Simulation summary

According to r²SCAN, Pt2In2As in P3m1 has a bulk modulus B0 of 104 GPa.

At the r²SCAN level, NbRuB in Pmma shows a bulk modulus B0 of 288 GPa.

At the r²SCAN level, V6RhGa in Pm-3 shows a bulk modulus B0 of 209 GPa.

Measurements on ScAlO3 (orthorhombic perovskite, Pnma) find a bulk modulus of 218 GPa (298 K). At the r²SCAN level, ScAlO3 (scandium aluminate) in P63/mmc shows a bulk modulus B0 of 213 GPa.